Computed values

Q: What does DFT (PBEsol) give for a (110) film of GaHf₂Nb (about 7 Å thick, with aluminum in place of the outermost gallium)?
A: The vacuum work function is 4.50 eV.

Q: What does r2SCAN+rVV10 give for a zinc-for-arsenic substitution (Zn_{As}) (site 2 of 2) in a sheet of As₂S₂Se (1/8 substitution)?
A: The net magnetic moment of the simulation cell (spin only) is 1 μ_B and the maximum spin magnetic moment on a single atom is 0.220 μ_B.

Q: What does HSE06 hybrid DFT give for La₂Ni₃RuSi₄ (space group P-4m2)?
A: The DOS within ~0.4 eV of EF is 0.330 states/eV per atom, the isotropic shear modulus μ (Hill approximation) is 83.84 GPa, the Hill Young's modulus EH is 208.1 GPa, the single-crystal elastic constant C11 is 262.2 GPa, the single-crystal elastic constant C12 is 71.22 GPa and the single-crystal elastic constant C13 is 92.26 GPa.

Task: estimate the revTPSS result for Al₂Ru (space group I4/mmm).
Answer: average volume per atom 13.7 A^3/atom